DFT results

Q: What does PBEsol give for ordered Zn₀.₇₅Hg₀.₂₅Te (space group P6₃mc)?
A: The B0 is 48 GPa.

Task: estimate the SevenNet-0 (machine-learned potential) result for ordered Mg₀.₂₅Cd₀.₁₂₅Zn₀.₆₂₅O (space group R3m).
Answer: B0 118 GPa

Q: What does CHGNet 0.3.0 (machine-learned potential) give for CsCl-type RuHf?
A: The B0 is 206 GPa.

Q: What does PET-OMat-S (machine-learned potential) give for BiSbO4 (space group Cmmm)?
A: The B0 is 139 GPa.

Q: What does PET-OMAD-S (machine-learned potential) give for zinc-blende BN?
A: The B0 is 364 GPa.
As measured, it has a bulk modulus of 369 GPa (cubic).

Task: estimate the revPBE result for cubic LaScO₃.
Answer: B0 151 GPa

Task: estimate the EAM (force field) result for the Pt-Pd compound Pt₄Pd (space group R3̄m).
Answer: B0 275 GPa

Q: What does r2SCAN give for ordered Sn₀.₅Ge₀.₅ (space group P3m1)?
A: The B0 is 52 GPa.

Task: estimate the PET-OMat-S (machine-learned potential) result for TiTaNb2Ni8 (space group R3m).
Answer: B0 196 GPa

Q: What does MACE-MPA-0 (machine-learned potential) give for ScGa₂AlO₆ (scandium gallium aluminum oxide) (space group R3)?
A: The B0 is 191 GPa.

Task: estimate the SevenNet-0+D3(BJ) (machine-learned potential) result for Cu2InAlO4 (space group C2/m).
Answer: B0 146 GPa

Task: estimate the PBEsol result for Y2AgGa (space group P4/mmm).
Answer: B0 73 GPa